Q: What does r2SCAN+rVV10//rev-vdW-DF2 give for the reaction Mo((CH3)3CN)(N(CH3)2)* → Mo((CH3)3CN)* + N(CH3)2* on Mo(111) (remark: this method puts whole depositions too far uphill)?
A: The reaction energy (each species adsorbed separately) is 0.37 eV.

Q: What does rev-vdW-DF2 give for the surface reaction CCHC(C)CO_ads → CCHCC_ads + CO_ads over Ru(10-11) (remark: not checked against measurements)?
A: The reaction energy (each species adsorbed separately) is -0.64 eV.

Task: estimate the rev-vdW-DF2//r2SCAN+rVV10 result for the reaction [C2H3O2]* + Hf(MeCp)2Me2 → Me* + [C2H3O2]Hf(MeCp)2Me (Hf(MeCp)2Me2 = dimethylbis(methylcyclopentadienyl)hafnium) at a full inhibitor layer of acetic acid (bound by AcOH + OH* → C2H3O2* + H2O; 3.4 per nm²) on amorphous SiO<sub>2</sub> surface bearing 4.1 OH groups per nm² (1.45 nm² supercell) (remark: not checked against measurements; one patch of a glass that a learned potential made; the slab has a lower form).
Answer: reaction energy (from the separated reactants to the adsorbed products) -1.39 eV